Calculated properties

* Cu2ZnSnS4 [I-4]: hybrid DFT (HSE06) computed largest energy gap near the Fermi level 1.432 eV, computed energy gap between occupied and unoccupied states 1.432 eV